Calculated properties

TASK predicts that tetragonal Nb2MoCo in P4/mmm, No. 123 has a magnetic moment of 0.3 Bohr magnetons per atom. PET-OMat-S (machine-learned potential) gives ScRuCo2C in P4/mmm (+2% biaxial strain in the (001) plane) a strain energy of 11.49 meV atom⁻¹ and a mean biaxial stress (tension positive) of 7.419 GPa.